At the rev-vdW-DF2 level, RbIBr2 [P63/mmc] shows an elastic constant C44 of -0.84 GPa.